Calculations on a Zn atom (neighbours O at 1.87, 1.88 and 1.94 Å; nearest metal Ga at 2.68 Å; 2.35 Å from the defect) at an O vacancy (charge +1; the missing O was bonded to 1 In, 1 Ga and 1 Zn; nearest metals Ga at 1.6 Å, Zn at 2.4 Å, In at 3.3 Å, Zn at 3.3 Å and Zn at 3.4 Å) in underdense amorphous InGaZnO4 of density 5.24 g/cm³ with LAK on r²SCAN geometries (remark: a learned potential made the glass; this form is never the stable one in HSE06) yield a net s spin on the atom (in its PAW sphere) of 0.000 electrons, a net p spin on the atom (in its PAW sphere) of 0.008 electrons and a net d spin on the atom (in its PAW sphere) of 0.013 electrons.